Calculated properties

HSE06 run on Al1 In1 P2 (P-4m2), Sb substituting for P (Sb_P), chemical potentials referenced to the elemental phases (remark: not converged with the cell's size; not checked against measurements) finished: defect formation energy at the valence band maximum (q = +1) = 0.99 eV
rev-vdW-DF2 run on bond-breaking step H₂O* → OH* + H* on fluorine-precovered iridium (211), 14.6 F nm⁻², slab area 1.09 × 10⁻¹⁴ cm² per cell (remark: this method missed its lab check on clean surfaces' barriers; the layer has a lower arrangement that the search missed; the barrier may be too high, as the path starts above the reactants' lowest state; the layer rearranges into a higher form than its reference, and a lower one may exist) finished: activation energy from the adsorbed reactant = 2.61 eV, TS energy vs. gas-phase reactant = 0.73 eV, change in transition-state energy from the clean surface, with both energies relative to the gas = 0.84 eV
r²SCAN run on amorphous Ga₂O₃ (a-Ga₂O₃), 13 O atoms (those within 4 Å of the defect) at an O vacancy (charge 0; the missing O was bonded to 2 Ga; nearest metals Ga at 1.4 Å, Ga at 1.6 Å, Ga at 2.7 Å, Ga at 3.6 Å and Ga at 3.6 Å) (remark: not checked against measurements; a learned potential made the glass) finished: mean initial-state O 1s core-level shift (CLS) in binding energy vs. the same atoms without the defect = -0.02 eV
HSE06 on r²SCAN+rVV10 geometries run on Sn-substituted Pca2₁ HfO₂, 6.25% of cation sites, (111) thin film, in-plane biaxial strain -2%, one Hf₃₀Sn₂O₆₄ quasirandom supercell, homogeneous ferroelectric switching with the path passing through the tetragonal polymorph finished: calculated bandgap (at the transition state) = 5.7 eV
HSE06 on r²SCAN+rVV10 geometries run on Hf₀.₅Zr₀.₅O₂ (polar orthorhombic, No. 29) doped with Sc on 3.12% of cation sites and H on 1.56% of anion sites, no applied stress, one quasirandom Zr₁₆Hf₁₅ScO₆₃H supercell, single-domain homogeneous reversal by way of the T phase (P4_2/nmc) finished: calculated bandgap (at the transition state) = 5.7 eV
DD-PBE0 run on N-doped amorphous Ga-Zn-O (one N_O, Ga:Zn = 5:1), O site originally coordinated by two Ga at 1.81 and 1.92 Å and one Zn at 2.02 Å (remark: a learned potential made the glass; not checked against measurements, and a related check on crystals missed; a single hole may be bound too weakly; one site in one model) finished: effective electron–electron correlation energy U = 0.07 eV
TASK on r²SCAN+rVV10 geometries run on tellurium-doped 2H-WS₂ (P63/mmc) at a doping level of 3.7×10²⁰ atoms/cm³ (1% S-site substitution), layered crystal in bulk form, neutral dopant superlattice, r2SCAN+rVV10 cell parameters of the undoped host, SOC excluded (remark: not checked against measurements) finished: energy of the electron valley a fraction 0.25 from K toward H, referenced to the CBM, undoped host = 0.022 eV, change on doping of the conduction-band valley energy at 0.25 from K to H relative to E_C = 0.028 eV
r²SCAN+rVV10//rev-vdW-DF2 run on SiH₃CH₃* → CH₃* + SiH₃* on silicon-terminated tetragonal WSi₂(112) with 16.9 preadsorbed F/nm², slab area 1.24 × 10⁻¹⁴ cm² per cell (remark: the same calculation in rev-vdW-DF2 missed its lab check on clean surfaces' barriers; the layer has a lower arrangement that the search missed; the barrier may be too high, as the path starts above the reactants' lowest state; the surface itself rearranges; counts from the reactant's rearranged layer; the top may be too high, as its layer is in a higher form than the reactant's; may include a further rebuilding of the surface; only an estimate, as no saddle converged) finished: TS energy vs. gas-phase reactant = 5.70 eV
HSE06 run on an N vacancy with added H near the interface of Si3N4 on the polar faces of GaN, 1.5 Å into the amorphous Si3N4 from interface 1, the Ga face, (0001), of GaN against Si3N4 (remark: one site in one model; the passivant doesn't stay bonded at the defect; the defect moves or rebonds away from this site; this method missed its lab check) finished: isotropic Ga-69 hyperfine coupling constant of the atom with the largest spin density, charge state +1 = 1945.4 MHz
r²SCAN+rVV10 run on acetylacetone (enol) adsorbed on Ge(111), with one Cl on each top Ge atom, undissociated, 0.80 molecules/nm² finished: adsorbate charge state from Bader charge analysis (net charge, electron gain negative) = 0.01 e, adsorption-induced vacuum level shift = -0.08 eV
r²SCAN run on HZO (Cmmm), La substituting for Hf (La_Hf) finished: Bader charge on La for defect charge state q = +1 = 2.17 e
PBEsol ΔSCF on r²SCAN+rVV10 geometries run on clean W(110) surface, surface W atom (bonded to 10 W, and to Cl and Al of the adsorbate; 0.1 Å above the adsorbate-free surface's top heavy atom) beside intact adsorbed AlMe2Cl, surface coverage 0.88 nm⁻² (remark: its lab check passed, but had no case like this; at best metastable, as a reacted form is lower) finished: W 4f7/2 BE (vs. E_F, one-point calibration to experiment) = 31.35 eV, W 4f7/2 core-level shift with respect to the substrate line = -0.04 eV
transition-state theory on HSE06-D3(BJ)//r²SCAN+rVV10 with a ωB97M-V cluster correction run on hydroxylated α-cristobalite SiO₂(101) (single silanols, 4.9 OH/nm²), reaction O-Al(iBu)2* + NH3 → O-Al(iBu)(NH2)* + isobutane (co-reactant's ligand exchange; following O-H* + Al(iBu)3 → O-Al(iBu)2* + isobutane; the grafted Al is bonded to one O and one OH of the surface), simulation box cross-sectional area: 1.63 nm2 (remark: r2SCAN+rVV10 missed its lab check on barriers; a barrierless path may exist) finished: log10 reaction rate (s⁻¹ per free site, from the gas, 1 Torr, 300 °C) = 2.8, log10 reaction rate (s⁻¹ per free site, from the gas, 1 Torr, 400 °C) = 2.7, log10(k_f/s⁻¹) at 100 °C starting from the adsorbed pre-reaction complex = -0.4, log10(k_f/s⁻¹) at 200 °C starting from the adsorbed pre-reaction complex = 2.3, log10(k_f/s⁻¹) at 300 °C starting from the adsorbed pre-reaction complex = 4.1, log10(k_f/s⁻¹) at 400 °C starting from the adsorbed pre-reaction complex = 5.4
transition-state theory on r²SCAN+rVV10 run on amorphous Zn2SiO4, reaction Zn-O + NH3 → Zn-NH2 + H-O of one molecule with one Zn-O bond, at one 1.98 Å bond picked as typical, with the attacked Zn bonded to 4 O, and the leaving O to 1 Si and 2 Zn at angles of 100° and 121° to the bond (remark: not checked against measurements; a learned potential made the glass; other bonds change too; includes the molecule's move from another atom, where it may react more easily; the attacked bond doesn't fully break; no tunnelling or back reaction) finished: log10 of the frequency factor in s⁻¹ at 25 °C, zero-point term included = 13.6, log10 of the frequency factor in s⁻¹ at 400 °C, zero-point term included = 13.2, log10 of the frequency factor in s⁻¹ at 900 °C, zero-point term included = 13.1
r²SCAN run on Ni substituting for Ta in amorphous Ni₅₀Ta₅₀, site average (remark: not checked against measurements; a learned potential made the glass; only 2 sites gave a value) finished: E_sub with μ_Ni and μ_Ta set to the bulk elements = -0.25 eV
r²SCAN+rVV10 run on clean Si(001)-2×1, band of the antisymmetric Si-Cl stretch of Cl bonded to Si (2 modes per cell) at the reacting site after the step SiHCl3(g) → SiCl3* + H* (at the two atoms of one dimer (bare Ge and bare Ge)), 2.4 nm² cell (remark: not checked against measurements; the product may have lower forms) finished: infrared intensity per cell for polarization perpendicular to the surface = 28 km/mol
ωB97M-V/C-PCM//B3LYP-D4 run on Si-O bond-breaking step in wet etching of SiO₂ (modeled by the Si(OH)₂F-OSiH₃ cluster) by liquid water, A-type (associative) path, +1 explicit H2O, neat water (remark: this method missed its lab check; the change with temperature is unreliable) finished: log10 of the Eyring rate constant per bond (s⁻¹) in pure water at 80 °C = -1.4, log10 of the Eyring rate constant per bond (s⁻¹) in pure water at 160 °C = -0.4
transition-state theory on r²SCAN+rVV10 run on non-crystalline ZrSiO₄, one Ar atom, at one cell's bottleneck, in a ring of 2 Zr, 3 Si and 5 O atoms, centred 1.68 Å from the nearest atom of the undisturbed glass, closest contact Ar to O 2.59 Å (remark: not checked against measurements; a learned potential made the glass; bonds of the glass change; uncertain by an order of magnitude or more; a real film may be far more permeable) finished: log₁₀[P/(mol m⁻¹ s⁻¹ Pa⁻¹)] (that cell, dilute gas, 25 °C) = -58.4, log₁₀[P/(mol m⁻¹ s⁻¹ Pa⁻¹)] (that cell, dilute gas, 200 °C) = -42.1, log₁₀[P/(mol m⁻¹ s⁻¹ Pa⁻¹)] (that cell, dilute gas, 400 °C) = -33.8, log₁₀[P/(mol m⁻¹ s⁻¹ Pa⁻¹)] (that cell, dilute gas, 900 °C) = -25.5
r²SCAN run on Ru (Fm-3m), in shear on (001) along [100], other stresses relaxed (remark: past the first instability in r2SCAN) finished: shear stress based on instantaneous area at a shear strain γ of 7% = 17.7 GPa, shear stress based on instantaneous area at a shear strain γ of 10.5% = 25.3 GPa, shear stress based on instantaneous area at a shear strain γ of 14% = 31.4 GPa, shear stress based on instantaneous area at a shear strain γ of 17.5% = 35.9 GPa, shear stress based on instantaneous area at a shear strain γ of 21% = 38.2 GPa, shear stress based on instantaneous area at a shear strain γ of 21.9% = 38.3 GPa
transition-state theory with Eckart tunneling on r²SCAN-D4//ωB97X-D3(BJ) run on insertion channel of the gas-phase SiF₂ + Si(CH₃)₄ reaction leading to CH₃Si(CH₃)₂SiF₂CH₃ (remark: the same calculation in ωB97M-V missed its lab check on rates; may be far slower at low pressure) finished: log10 of the high-pressure-limit rate constant (cm³ molecule⁻¹ s⁻¹) at 100 °C = -30.0, log10 of the high-pressure-limit rate constant (cm³ molecule⁻¹ s⁻¹) at 200 °C = -26.8, log10 of the high-pressure-limit rate constant (cm³ molecule⁻¹ s⁻¹) at 300 °C = -24.6, log10 of the high-pressure-limit rate constant (cm³ molecule⁻¹ s⁻¹) at 400 °C = -23.1
r²SCAN run on amorphous multicomponent oxide with In, Ga and Zn cations in a mole ratio of 3:2:1, Zn atom (neighbours O at 1.87, 1.91 and 2.03 Å; nearest metal Zn at 3.13 Å; 2.4 Å from the defect) at interstitial H (charge +1; as a hydroxyl; nearest metals Zn at 2.4 Å, In at 2.6 Å, Zn at 2.8 Å, Ga at 3.2 Å and Ga at 3.4 Å) (remark: not checked against measurements; a learned potential made the glass; without the cell's charged background, about 0.2 eV higher per unit of positive charge; with the core hole its sign may differ) finished: initial-state ΔBE(Zn 1s) vs. the Zn mean in the defect-free film = 0.72 eV, initial-state contribution to the Zn 1s binding energy shift, referenced to the same atom with no defect present = 0.51 eV
PBEsol on HSE06 geometries run on 4H-SiC (P63mc), B on Si's site next to interstitial F, 4H polytype, charge -1, spin 1/2, on the quasi-cubic site of Si, about C1 symmetry, nucleus: Si with 4 C at 1.80 to 1.91 Å, 1.8 Å from the atom with the most spin (remark: this charge is never the stable one; the isotropic part lacks core polarization) finished: A_iso(²⁹Si) = -16.1 MHz, axial spin-dipolar term b of the ²⁹Si A-tensor (A∥ = a_iso + 2b) = -2.57 MHz
r²SCAN run on cubic yttrium oxide (Ia-3), Si–Ca complex (Si_Y–Ca_Y), charge 0, C1 symmetry, local vibrational mode: the highest of 4, mainly a stretch of O-Si (remark: its lab check passed, but had no case like this) finished: harmonic wavenumber = 805 cm⁻¹, ω_harm (defect ²⁸Si → ³⁰Si) = 793 cm⁻¹, harmonic vibrational frequency with ¹⁸O substituted for ¹⁶O at an O site 1.67 Å from the defect Si atom = 791 cm⁻¹
r²SCAN run on Cu_Ni substitutional defect at the coincidence-site interface of NiAl(110) and cubic (3C) SiC(111) with Si termination, solute occupying the most compressed Ni site, one per 1.16 nm², surface cells matched 10:14, rotated by 10.9°, SiC strained 1.4% and -0.6% (remark: not checked against measurements; an idealized interface, with no sites tried inside the SiC) finished: solute segregation energy, referenced to a substitutional site in bulk NiAl (negative values favour segregation) = 0.04 eV
RPBE on r²SCAN geometries run on hafnium (P6₃/mmc), vacancy-mediated Ag diffusion, on the Hf sublattice, in a pair with one Hf vacancy (remark: not checked against measurements) finished: E_m in the (001) plane = 0.88 eV, upper bound on the barrier to 3D long-range migration, E_m = 0.88 eV, energy of the highest solute–vacancy exchange transition state above the lowest-energy solute–vacancy pair = 0.69 eV, impurity–vacancy binding energy (positive if attractive) = 0.08 eV
r²SCAN molecular dynamics run on reconstructed amorphous InGaZnO₄ with OH, then OH replaced by Cl at 6.9 per nm², recoil ejection of ZnCl from the surface, single trajectory, E_recoil = 13.2 eV, ZnCl with its bridging ligands kicked collectively along the outward normal, 3 Zn–O + 1 Zn–Cl + 2 Cl–Zn bonds to the surface, Zn depth 1.70 Å below the top atom, cell area 1.16 nm², 0 K (remark: a learned potential made the glass) finished: z(10.25 fs) − z(0) for ZnCl = 0.510 Å, z(21.63 fs) − z(0) for ZnCl = 1.04 Å, z(33.74 fs) − z(0) for ZnCl = 1.56 Å, z(46.46 fs) − z(0) for ZnCl = 2.08 Å, z(59.17 fs) − z(0) for ZnCl = 2.57 Å, z(71.74 fs) − z(0) for ZnCl = 3.02 Å
HSE06 on r²SCAN geometries run on BN in the cubic F-43m structure with 6.25% of the N atoms replaced by Ge (5.3×10²¹ cm⁻³), neutral dopant in a -43m configuration, repeated periodically, cell clamped at the dopant-free r2SCAN lattice, SO coupling ignored (remark: not checked against measurements; another form is close in energy, and other methods may prefer it; its carriers are neither clearly free nor bound; the valence band edge is ill-defined) finished: change in energy with doping of the lowest level split from the top of the valence band, for majority spin = -0.794 eV, majority-spin spectral weight of the lowest VBM sublevel = 60 %, ΔE_VBM (doped − undoped, 2nd-lowest sublevel, maj. spin) = 2.111 eV, share of the valence-band-edge spectral weight in its second-lowest split component (majority spin) = 34 %
optB86b-vdW run on AbA–BcB–CaC–BcB–CaC–AbA-stacked 6-layer MoS₂ slab, stacking sequence read from the bottom up, capital letters denote anions (remark: not checked against measurements) finished: E_v vs. top-surface vacuum level = -5.568 eV, conduction-band minimum (CBM) measured from the upper-surface vacuum level = -4.621 eV
PBEsol on HSE06 geometries run on alpha-alumina (R-3c), H–Zn complex (Hᵢ–Zn_Al), q = +2, S = 1, approximate C1 symmetry finished: N↑ − N↓ summed over all Al atoms = -0.02 electrons, N↑ − N↓ summed over all H atoms = 0.00 electrons, N↑ − N↓ summed over all O atoms = 2.01 electrons, N↑ − N↓ summed over all Zn atoms = 0.00 electrons
r²SCAN+rVV10 run on amorphous In2O3, reaction In-O + HCl → In-Cl + H-O of one molecule with one In-O bond, at one 2.33 Å bond picked for a low transition state, with the attacked In bonded to 6 O, and the leaving O to 4 In at angles of 105°, 120° and 134° to the bond, in the product (remark: a learned potential made the glass; other bonds change too; the molecule falls apart with no barrier) finished: In–O distance for the scissile bond (attacked to departing atom) = 3.83 Å, distance between the attacked In and the Cl of the molecule = 2.70 Å, Cl(molecule)–H(transferred) distance = 2.06 Å, interatomic distance between the departing O and the migrating H = 0.98 Å
HSE06 run on zinc-blende ZnS (F-43m), Au on Zn's site, net spin 2 μB at charge +1 and 1 μB at charge 0 finished: donor level (+/0) above E_v = 0.23 eV, donor level (+/0) below E_c = 3.14 eV
ωB97M-V//ωB97X-D3(BJ) run on gas-phase ligand exchange between SiH₂ClCH₃ and AlH₃ to form SiH₃Cl and AlH₂(CH₃) finished: Eckart transmission coefficient for the highest-energy transition state at 100 °C = 1, Eckart transmission coefficient for the highest-energy transition state at 200 °C = 1, Eckart transmission coefficient for the highest-energy transition state at 300 °C = 1, Eckart transmission coefficient for the highest-energy transition state at 400 °C = 1